Computed values

GGA-PBEsol predicts that a neutral vacant Ni site in intermetallic ScNi4Zn (F-43m) (24-atom supercell, referenced to the pure elements) has a formation enthalpy of 1.7 eV.
GGA-PBEsol gives a neutral vacant Sb site in Ti2TaSb (titanium tantalum antimonide) (P42/mmc) (32-atom supercell, referenced to the pure elements) a formation enthalpy of 4.8 eV.